We ran harmonic transition-state theory on rev-vdW-DF2 on the reaction HI* → H* + I* on Al/Cu-terminated η2-CuAl(001) (axes b < c < a) (remark: this method missed its lab check on barriers; the saddle is mainly another motion than the bond's breaking) and found that its log10 of the forward rate constant in s⁻¹ (200 °C) is 11.9, its log10 of the forward rate constant in s⁻¹ (300 °C) is 12.0, its log10 of the forward rate constant in s⁻¹ (400 °C) is 12.1, its log10 of the backward rate constant in s⁻¹ (300 °C, per site at unit coverages) is -2.6 and its log10 of the reaction probability per collision from the gas (300 °C) is -0.1.
We ran r2SCAN with a full core hole on an O atom (of a hydroxyl; neighbours In at 2.20 Å (which has 5 O), In at 2.22 Å (5 O), In at 2.40 Å (6 O); H at 1.003 Å; 1.0 Å from the defect) at interstitial H (charge +1; as a hydroxyl; nearest metals In at 2.6 Å, Ga at 2.7 Å, In at 2.7 Å, In at 2.8 Å and In at 2.8 Å) in amorphous In-Ga-Zn oxide (In:Ga:Zn = 3:1:1) (1 eV broadening, energy scale calibrated to ZnO's measured peak) (remark: not checked against measurements; a learned potential made the glass) and found that its peak cross-section of the O K-edge absorption (1st of 4 peaks) is 0.70 Mb, its peak cross-section of the O K-edge absorption (2nd of 4 peaks) is 0.59 Mb, its peak cross-section of the O K-edge absorption (3rd of 4 peaks) is 1.37 Mb and its peak cross-section of the O K-edge absorption (4th of 4 peaks) is 0.39 Mb.
When a surface Hf atom (bonded to 5 O and N, and to O of the adsorbate; 1.2 Å below the adsorbate-free surface's top heavy atom) beside adsorbed atomic O on aminated monoclinic HfO2(001), with 3.8 bridging NH2 and 3.8 bridging OH per nm² (coverage 0.95 per nm²) is calculated with HSE06 ΔSCF on r2SCAN+rVV10 geometries (remark: its lab check passed, but had no case like this; the surface is metastable, as it has a lower form; its calibration, in a metal, may not carry over; at best metastable, as a reacted form is lower; a bond of the surface opens; less sure for a transition metal in a compound), the core-level Hf 4f7/2 binding energy (from the vacuum level of the adsorbate-free surface, calibrated to one measured line) is 20.42 eV.
We ran r2SCAN+rVV10 with HSE06 band edges on Y on Al's site in Al2SbAs (P-4m2) (an ordered alloy) and found that its only stable charge is 0.00 e.
We ran DFT-r2SCAN on arsenic substituting for magnesium in Mg1 Se8 Zn7 (F-43m, no. 216) (chemically ordered alloy) and found that its Bader charge of the As atom (defect charge +2) is 0.64 e, its Bader charge of the As atom (defect charge +1) is 0.65 e, its Bader charge of the As atom (defect charge 0) is 0.42 e and its Bader charge of the As atom (defect charge -1) is 0.20 e.
We ran HSE06-D3(BJ)//r2SCAN+rVV10 on the reaction SiH3Cl(g) → SiH2Cl* + H* (dissociative adsorption) at the two atoms of one dimer (bare Ge and bare Ge) on otherwise chlorine-covered germanium (001)-(2×1) surface (2.56 nm² supercell) (remark: r2SCAN+rVV10 missed its lab check on barriers) and found that its activation barrier (from the adsorbed state) is 0.60 eV, its transition-state energy (relative to the separated reactants) is -0.10 eV and its reverse barrier is 1.78 eV.
When a polar Pca2_1 Hf₀.₅Zr₀.₅O₂(001) slab between the O faces of two RuO₂(100) electrodes shorted together (8 cation planes thick, ordered alloy, rutile RuO2 strained to fit the film, abrupt single-domain model, polarization counted from cubic fluorite, with 1/2 O added and 1/2 H added for each outermost cation at its top interface, polarized away from the top interface) is calculated with r2SCAN+rVV10 (remark: not checked against measurements; sensitive to spin; the film became distorted at an interface; sensitive to spin in the reference capacitor; the reference film became distorted at an interface), the shift of the top interface's electron barrier from the stoichiometric interface's is 0.13 eV.
When a Ga atom (neighbours O at 1.83, 1.85 and 1.86 Å; H at 1.64 Å; nearest metal In at 3.17 Å; 1.64 Å from the defect) at an O vacancy holding one H (charge -1; as H on metal; the missing O was bonded to 1 In and 2 Ga; nearest metals Ga at 1.7 Å, In at 2.0 Å, Ga at 3.0 Å, Ga at 3.5 Å and Ga at 3.5 Å) in amorphous indium-gallium oxide (1:1 In:Ga) is calculated with HSE06 ΔSCF on r2SCAN geometries (remark: not checked against measurements; a learned potential made the glass; it may ionize in a larger cell; metals trap two of the electrons, and in HSE06 such forms are almost never as stable as charge +1; includes a lasting rearrangement of the glass; without the cell's charged background, about 0.2 eV higher per unit of positive charge), the core-level Ga 2p binding-energy shift (relative to its element's mean in the defect-free film) is 0.69 eV.
We ran HSE06 on r2SCAN geometries on an O atom (bonded to 1 Ga and 3 Zn; to 1 Ga and 2 Zn without the defect; 2.82 Å from the defect) at an O vacancy holding one H (charge -1; as H on metal; the missing O was bonded to 3 Ga; nearest metals Ga at 1.5 Å, Ga at 1.7 Å, Ga at 2.1 Å, Zn at 3.6 Å and Ga at 3.6 Å) in amorphous gallium-zinc oxide (2:1 Ga:Zn) (remark: such values missed their lab check; a learned potential made the glass; metals trap two of the electrons) and found that its quadrupole coupling C_Q of ¹⁷O is -3.14 MHz.
When solid Li4Rb4(OtBu)8 (molecular crystal, space group P21, 2 formula units per primitive cell) is calculated with rev-vdW-DF2, the density is 1.334 g/cm³ and the lattice constant along the unique axis is 16.995 Å.
We ran r2SCAN molecular dynamics on one impact of a neutral 35 eV Ar atom on initially clean buckled-dimer Si(100)-p(2×2) with 10.2 Cl atoms added per nm² (polar angle 0°, aim offset 0.1 Å from the middle of the largest open gap between the top atoms, incoming line 0.29 Å from Cl (1.1 Å below top) and 0.60 Å from Si (3.0 Å below top), 0 K substrate, depths below the host's highest atom, negative above it) (remark: one trajectory, not a mean) and found that its kinetic energy of the slab (at 1 fs) is 0.00 eV, its kinetic energy of the slab (at 6 fs) is 0.00 eV, its kinetic energy of the slab (at 11 fs) is 0.01 eV, its kinetic energy of the slab (at 16.3 fs) is 0.52 eV, its kinetic energy of the slab (at 21.5 fs) is 6.99 eV and its kinetic energy of the slab (at 24.8 fs) is 16.22 eV.
We ran PW6B95-D3(BJ)//ωB97X-D3(BJ) on the gas-phase ligand exchange ScCp2Cl + Zn(C2H5)2 → Sc(C2H5)Cp2 + Zn(C2H5)Cl (remark: not checked against measurements) and found that its reaction enthalpy at 298 K is 55.5 kJ/mol.